DFT results

Crystal & System & Theory & Remark & Initial-state contribution to the mean oxygen 1s binding-energy shift from the same atoms in the absence of the defect [eV] \\
\hline
low-density a-InGaZnO4 (ρ = 4.75 g/cm³) & 14 O atoms (those within 4 Å of the defect) at an O vacancy holding one H (charge -1; as H on metal; the missing O was bonded to 2 In and 1 Ga; nearest metals Ga at 1.9 Å, In at 2.0 Å, In at 2.2 Å, Zn at 3.3 Å and Zn at 3.4 Å) & r2SCAN & not checked against measurements; a learned potential made the glass; the structure isn't a minimum in HSE06; metals trap two of the electrons, and in HSE06 such forms are almost never as stable as charge +1; without the cell's charged background, about 0.2 eV higher per unit of positive charge & -0.23 \\
amorphous multicomponent oxide with In, Ga and Zn cations in a mole ratio of 2:1:1 & 21 non-hydroxyl O atoms (those within 4 Å of the defect) at an O vacancy holding two H (charge +2; as one H on metal and a hydroxyl; the missing O was bonded to 4 In; nearest metals In at 2.0 Å, In at 2.3 Å, In at 2.4 Å, In at 2.7 Å and In at 3.6 Å) & r2SCAN & not checked against measurements; a learned potential made the glass; without the cell's charged background, about 0.2 eV higher per unit of positive charge & 0.20 \\